{"compound": "Ge11PtTa18(31-1)", "space_group": "C2, No. 5", "method": "r2SCAN meta-GGA", "surface energy [J m-2]": 1.90}